formula, space group, system, functional, remark, result
MgCd₂SSe₂ (112̄0), "P3m1, #156", d_slab = 7.8 Å, PBEsol, -, computed minimum direct band gap 1.515 eV
ScTiCo₂, "Fm3̄m, #225", -, optPBE-vdW, -, electronic density of states near the Fermi level (within about 0.2 eV) 0.710 states/eV per atom; average Fermi velocity 3.303 10⁵ m/s; spin polarization near the Fermi level 24.83 %; largest atomic spin magnetic moment 0.631 μB
ordered Sn₀.₈Ge₀.₂Se₂, "C2/m, #12", -, HSE03, -, computed minimum direct band gap 0.992 eV
SrInP, "P4/nmm, #129", -, PBEsol, -, "C33 92.84 GPa; C44 17.74 GPa; VRH Poisson's ratio 0.238; speed of sound (longitudinal, polycrystalline) 3.977 km s⁻¹; transverse acoustic velocity v_T in polycrystalline form 2.331 km s⁻¹; Debye characteristic temperature from elastic data 253.8 K"
CrNi₇, "P4/mmm, #123", "Mo incorporated on the Cr sublattice, sublattice concentration 1/4", PBEsol, doubtful, electronic density of states near the Fermi level (within about 0.4 eV) 1.582 states/eV per atom; spin polarization near the Fermi level -9.94 %; net spin magnetisation per cell 1.046 μB; largest atomic spin magnetic moment 1.157 μB
FeCo4, R-3m, -, MEAM (force field), -, "C44 67.64 GPa; VRH Poisson's ratio 0.337; speed of sound (longitudinal, polycrystalline) 6.026 km s⁻¹; transverse acoustic velocity v_T in polycrystalline form 2.988 km s⁻¹; Debye characteristic temperature from elastic data 445.8 K"
AuAg2, I4/mmm, "neutral Ag vacancy, 27-atom cell", r2SCAN+SOC, -, electronic density of states near the Fermi level (within about 0.4 eV) 0.251 states/eV per atom
Ti₃MoCo₂, -, "(101) surface slab, ~9 Å thick ({310} of the parent cubic lattice), outermost Co replaced by Rh", HSE06, doubtful, workfunction 3.86 eV
Mg₄Au₃Ga, "P4/mmm, #123", "neutral Ga monovacancy, 32 atoms per supercell", PBEsol, -, electronic density of states near the Fermi level (within about 0.4 eV) 0.276 states/eV per atom
Mg₂YNi (110), "Cmcm, #63", d_slab = 11.1 Å, r2SCAN, -, average nearest-neighbour interatomic distance 2.659 Å; slab thickness d between the centres of the outermost atoms 10.12 Å; shortest interatomic distance 2.556 Å
TaFeCo₄, "F4̄3m, #216", "neutral Ta monovacancy, pure-element reservoirs, 24-atom supercell", PET-OMat-S (machine-learned potential), -, E_form 3.67 eV
Cs₂PoI₆ (111), "Fm3̄m, #225", d_slab = 13.5 Å, LAK, -, ionization potential (IP) 6.11 eV
Ti₂Cr₂C₃ (001), "C2/m, #12", d_slab = 14.4 Å, r2SCAN, "doubtful: the cells may be in different spin or electronic states, so their differences needn't come from the stated change", electronic density of states near the Fermi level (within about 0.2 eV) 0.399 states/eV per atom
Ti₄CuZn, -, "(110) surface slab, thickness ~10 Å, Ni replacing the outermost Cu atoms", PBEsol, -, electronic density of states near the Fermi level (within about 0.2 eV) 0.997 states/eV per atom; spin polarization near the Fermi level 4.27 %; largest atomic spin magnetic moment 0.698 μB
YbPdBi (110), "F4̄3m, #216", d_slab = 11.7 Å, HSE03, doubtful, electronic density of states near the Fermi level (within about 0.2 eV) 0.656 states/eV per atom
K₂Sb₂STe₂Se, "P1, #1", -, PBEsol, -, conduction-band effective mass 0.35 m0
NaAcPb₂Se₄, "I4̄m2, #119", -, TASK, -, conduction-band effective mass 0.28 m0
baddeleyite (ZrO₂), -, "Mg incorporated on the Zr sublattice, sublattice concentration 1/8", r2SCAN+D3(BJ), -, substitution energy 7.93 eV
CoPtSi, F-43m, "neutral Co vacancy, 24-atom cell, from the pure elements", LAK, doubtful: it includes the strain energy of another functional's geometry, E_form 0.51 eV
Cd3SnTe4, I-42m, "neutral Sn vacancy, 32-atom cell, from the pure elements", MACE-MPA-0 (machine-learned potential), -, E_form 0.19 eV
MgVCo₂, "P4/mmm, #123", "neutral antisite Co on the vanadium sublattice, 32 atoms per supercell", r2SCAN, doubtful, electronic density of states near the Fermi level (within about 0.4 eV) 0.550 states/eV per atom; spin polarization near the Fermi level 19.13 %; net spin magnetisation per cell 14.24 μB; largest atomic spin magnetic moment 2.161 μB
ScPtAg, "P4/nmm, #129", "neutral Ag monovacancy, 24 atoms per supercell", HSE12s, -, electronic density of states near the Fermi level (within about 0.4 eV) 0.454 states/eV per atom
CaTi₄O₈, "R3̄m, #166", "neutral O monovacancy (site 1 of 2), pure-element reservoirs, 26-atom supercell", PBEsol, -, E_form 5.85 eV
LaPd2Sn2, C2/m, "(010) surface, 10.2 Å film", HSE06, -, workfunction 3.85 eV
ZrSe₃, "P2₁/m, #11", "Ge incorporated on the Se sublattice (site 2 of 3), sublattice concentration 1/24", GFN1-xTB (tight binding), -, computed E_gap (HOMO-LUMO) 0.000 eV
Cr₂Rh₂C, -, "(101̄1) surface slab, ~9 Å thick, indexed on the ordered crystal's axes, outermost Cr replaced by Fe", r2SCAN, doubtful, electronic density of states near the Fermi level (within about 0.2 eV) 0.853 states/eV per atom; spin polarization near the Fermi level 7.15 %; largest atomic spin magnetic moment 2.627 μB
Sc₄GaN₃, "P6₃/mmc, #194", "S incorporated on the N sublattice (site 1 of 2), x_S = 16.7%", PBEsol, -, electronic density of states near the Fermi level (within about 0.4 eV) 0.324 states/eV per atom
Nb₅IrRh₄ (101), "P4/mmm, #123", d_slab = 5.6 Å, HISS, doubtful: it includes the strain energy of another functional's geometry, E_surf 2.71 J/m²
AgC₂O₂, "P2₁/c, #14", "P incorporated on the C sublattice (site 2 of 2), x_P = 6.25%", sX-LDA, doubtful, computed maximum bandgap in the neighbourhood of the Fermi energy 1.303 eV
orthorhombic CuGeO₃, "Pmma, #51", "Se incorporated on the Ge sublattice, x_Se = 25%", r2SCAN, not the ground state, net spin magnetisation per cell 4 μB; largest atomic spin magnetic moment 0.720 μB
RbKAuP, Ama2, "Si substituting for P, 1 in 8", LDA, doubtful: it includes the strain energy of another functional's geometry, substitution energy 1.66 eV
WAl₅, "P6₃22, #182", "Ge incorporated on the Al sublattice (site 1 of 3), sublattice concentration 1/40", PBEsol, -, electronic density of states near the Fermi level (within about 0.4 eV) 0.203 states/eV per atom